First-principles data

the SiO2(01-11) [P3221]/MgWO4(010) [P2/c] interface was studied in r2SCAN+rVV10, where its separation work equals 0.649 J m⁻², its minimum interfacial distance equals 1.66 Å and its interfacial dipole equals 0.482 eV.